Simulation summary

1. C5Si2TiW2 (R3m, no. 160), neutral W antisite on the Si site (site 1 of 2), 40-atom host supercell: r²SCAN+D3(BJ)-ATM density of states N(E) averaged over approximately E_F ± 0.4 eV 0.358 states/eV per atom
2. (100) As2PdZr surface (P4/nmm, no. 129), slab thickness = 7.7 Å: MGGAC work function φ 4.79 eV
3. Sc2SnZr (P4/mmm, no. 123): DFT (PBEsol) shear sound speed (polycrystalline) 2.621 km s⁻¹, Debye temperature (elastic) 312.8 K
4. SrScP (P4/nmm), (100) surface, 16.6 Å film: MS1 (remark: doubtful: it includes the strain energy of another functional's geometry) E_surf 0.77 J/m²
5. (11-20) GaHf2N surface (R-3m, no. 166), slab thickness = 7.9 Å: r2SCAN meta-GGA work function φ 3.50 eV
6. FeRuRh8Ni2 (Cm): MACE-MPA-0 (machine-learned potential) atomic volume 13.5 Å3/atom
7. (10-10) Al3Hf2Ti surface (P6_3/mmc, no. 194), slab thickness = 13.9 Å: r²SCAN+SOC density of states N(E) averaged over approximately E_F ± 0.2 eV 0.889 states/eV per atom
8. Al2Ir4MgZn (I4/mmm, no. 139): DFT (PBEsol) density 13.93 g/cc, mean NN distance 2.605 Å, a-axis lattice constant 6.020 Å, c-axis lattice parameter 6.005 Å, average distance from Zn to its 8 nearest neighbors 2.605 Å, average distance from Mg to its 8 nearest neighbors 2.605 Å